{"formula": "α-Al2O3", "case": "Al-site Si next to Al-site La (SiAl–LaAl), in its lowest form at each charge", "xc": "HSE06", "remark": "the pair may not be bound; not checked against measurements", "relaxation volume (charge state +2, electron reservoir at the VBM) [Å³]": 15.9, "trace of the relaxation volume tensor for q = +2, E_F at the CBM [Å³]": 32.4}